[r2SCAN ΔSCF on r2SCAN+rVV10 geometries] a-SiO2 (4.1 OH/nm²), O atom (in C4H11O2Si; bonded to C and Si) of the adsorbed product of the step O-Si(nPr)(OMe)2* + H2O → O-Si(nPr)(OH)(OMe)* + MeOH (earlier: Si(nPr)(OMe)3 binds at O-H and loses OMe as MeOH), coverage 0.69 per nm² (remark: not checked against measurements; one small patch, and a learned potential made the glass; the surface is metastable, as it has a lower form; the product may have lower forms): core-level O 1s binding-energy shift (relative to O bonded to C and Si in gaseous Si(nPr)(OMe)3) = -0.05 eV, initial-state part of the O 1s shift (relative to O bonded to C and Si in gaseous Si(nPr)(OMe)3) = 0.45 eV, final-state (screening) part of the O 1s shift (relative to O bonded to C and Si in gaseous Si(nPr)(OMe)3) = -0.50 eV